Calculated properties

rhombohedral CoRh3Sb4S4 [R3, #146], cell parameters taken from CoRh3As4S4 / HSE / effective mass of electrons 1.60 m_e
orthorhombic PbPtO3 [Cmcm, #63] / LDA (remark: doubtful: the gap is so narrow that the bands may be inverted) / effective mass of electrons 0.93 m_e
triclinic C6H6Br2N2O [P-1, #2], cell parameters taken from C6H6I2N2O / LDA / effective mass of electrons 2.93 m_e
monoclinic C2H6Mg [P21/c, #14] / r2SCAN+D3(BJ)-ATM+SOC / effective mass of electrons 0.45 m_e
orthorhombic Ag2InAsS4 [Ama2, #40] / GGA-PBEsol (remark: doubtful) / effective mass of electrons 0.54 m_e
MgZn3Se4 [Cm] / r2SCAN+D4 / effective mass of electrons 0.14 m_e
monoclinic SnPt3S8 [C2/m, #12] / LDA / effective mass of electrons 0.40 m_e
InAlPAs [P3m1] / GGA-PBEsol / effective mass of electrons 0.09 m_e
orthorhombic Pb3O4 [Pbam, #55], 3 GPa / LDA / effective mass of electrons 0.46 m_e
orthorhombic Li2ScInS4 [P2221, #17] / optPBE-vdW / effective mass of electrons 0.55 m_e
Cu2P2O7 [P21/c] / r²SCAN / effective mass of electrons 2.25 m_e
monoclinic CH4N2S [P21/c, #14], 8 GPa / rVV10 (remark: doubtful: two programs disagree under rVV10) / effective mass of electrons 0.99 m_e
CsVN2 [Fd-3m] / r²SCAN / effective mass of electrons 0.26 m_e
tetragonal AuGaS2 [P42/m, #84] / mBJ / effective mass of electrons 1.51 m_e
1T-Lu2CCl2 / LDA / effective mass of electrons 0.32 m_e
monoclinic KIBr [Cm, #8] / HSE (remark: doubtful) / effective mass of electrons 0.35 m_e